Calculated properties

ωB97M-V//r²SCAN+rVV10 gives the ligand transfer O* + NbF5 → O-NbF4* + F*, which hands F to a top Hf atom (originally bonded to 5 O) on bare amorphous HfO2 (1.19 nm² cell) (remark: not checked against measurements; a higher saddle may lie on the way; one patch of a glass that a learned potential made) a transition-state energy (relative to the separated reactants) of -3.45 eV and a reverse barrier of 0.12 eV.
HSE06-D3(BJ)//r²SCAN+rVV10 gives the reaction C-H* + RuO4 → C-(RuO4·H)* on amorphous SiO2 with 4.1 Si-CH3 per nm² (1.45 nm² cell) (remark: r2SCAN+rVV10 missed its lab check on barriers; may include the release of crowding strain; one patch of a glass that a learned potential made; the slab may have a lower form) a transition-state energy (relative to the separated reactants) of 0.66 eV.